Simulation summary

We ran HSE12s+SOC on Ca2LaY(110) in No. 99 (7.9 Å thick) and found that its density of states within about 0.2 eV of the Fermi level is 1.040 states/eV per atom. We ran DFT (PBEsol) on Ni3Cu3Al2 in No. 160 and found that its density of states within about 0.4 eV of the Fermi level is 0.538 states/eV per atom. We ran hybrid DFT (HSE06) on CaGa2As2O7 in No. 155 and found that its lattice constant a is 5.191 Å, its lattice constant c is 23.73 Å, its density is 3.969 g/cm³, its mean distance to the nearest neighbour is 1.839 Å and its mean distance from As to its 3 nearest neighbours is 1.789 Å. We ran DFT (r2SCAN) on selenium replacing arsenic in ordered InP0.5As0.5 in No. 123 (1 of 8 replaced) and found that its lattice constant a is 3.957 Å, its lattice constant c is 5.604 Å, its mean distance from the doped site to its 6 nearest neighbours is 2.837 Å and its change in volume per atom is 0.547 %. When MnPtS2O8 in No. 12 is calculated with LDA+U (remark: doubtful: a missing or small moment may come from starting with too little spin, or none), the net magnetic moment is 0.42 μB per atom. We ran DFT-LDA on AuInCr4S8 in No. 216 and found that its largest spin moment on one atom is 2.896 μB. We ran DFT (PBEsol) on Sc3RuGa2Al3(10-10) in No. 189 (11.4 Å thick) and found that its work function is 3.68 eV. We ran r2SCAN+SOC on Ti2Mo2C3 in No. 166 and found that its density of states within about 0.4 eV of the Fermi level is 0.314 states/eV per atom. When Pd8AuSn2(001) in No. 71 (6.0 Å thick) is calculated with hybrid DFT (HSE06) (remark: doubtful: it includes the strain energy of another functional's geometry), the surface energy is 1.47 J/m². When Nb2CrMn in No. 225 is calculated with DFT (PBEsol), the density of states within about 0.4 eV of the Fermi level is 0.765 states/eV per atom. When RhAl2(10-10) in No. 189 (12.3 Å thick) is calculated with MVS, the density of states within about 0.2 eV of the Fermi level is 0.383 states/eV per atom. When strontium replacing hafnium in Hf2S in No. 194 (1 of 16 replaced) is calculated with DFT-LDA (remark: doubtful: it includes the strain energy of another functional's geometry), the substitution energy is 2.11 eV. When 6H-PbI2 in P3m1 is calculated with PBE0@PBE, the computed band gap is 3.63 eV. As measured, PbI2 (P-3m1) has a band gap of 2.4 eV. When the (100) surface of BaAl2S4 in I422 (11.5 Å film) is calculated with DFT (r2SCAN), the surface energy is 0.27 J/m². We ran SOGGA on Ba2RuAlO6 in R-3m (remark: not the ground state) and found that its largest spin moment on one atom is 1.836 μB. We ran DFT (PBEsol) on CsVI3(10-10) in No. 194 (13.8 Å thick) (remark: not the ground state) and found that its electron affinity is 2.57 eV. We ran DFT (PBEsol) on a neutral missing oxygen atom (6-fold site) in Ca6PtO8 in No. 225 (30-atom supercell) (remark: doubtful: the moment doesn't fit the electron count, so bands are partly filled on this k-mesh) and found that its reflectance at 589 nm is 16.36 %, its refractive index at 589 nm is 2.306, its extinction coefficient at 589 nm is 0.315, its refractive index at 193 nm is 1.543 and its extinction coefficient at 193 nm is 0.710. When In3AsS2 in No. 71 is calculated with hybrid DFT (HSE06), the computed band gap is 0.00 eV. When a neutral missing gallium atom (site 2 of 5) in ordered GaAs0.4Sb0.6 in No. 8 (30-atom supercell, referenced to the pure elements) is calculated with DFT (r2SCAN), the formation energy is 3.05 eV. When a neutral rhodium-on-gold antisite defect (14-fold site) in Ca4RhAu3 in No. 166 (32-atom supercell, referenced to the pure elements) is calculated with WC (remark: doubtful: it includes the strain energy of another functional's geometry), the formation energy is 0.84 eV. When CuBC4N4 in No. 215 is calculated with mBEEF, the computed widest gap near the Fermi level is 3.469 eV and the computed gap between filled and empty levels is 3.469 eV. We ran DFT (r2SCAN) on chlorine replacing carbon (next to 3 Hf and 3 Zr) in Hf3Zr2C2N3 in No. 8 (1 of 6 replaced) and found that its substitution energy is 1.94 eV. We ran DFT (PBEsol) on a neutral missing nickel atom in YbNi4Au in No. 216 (24-atom supercell) and found that its largest spin moment on one atom is 0.423 μB. When RuNi(11-20) in No. 156 (3.9 Å thick) is calculated with DFT (PBEsol), the work function is 4.55 eV.